Li3NbS4 [P-43m, No. 215], on the lattice of Li3CrS4
functional: PBEsol
isotropic Poisson ratio (VRH): 0.318
longitudinal sound speed in the polycrystalline material: 3.412 km s⁻¹
v_t (polycrystal): 1.761 km s⁻¹
Debye temperature from elastic wave velocities: 200.7 K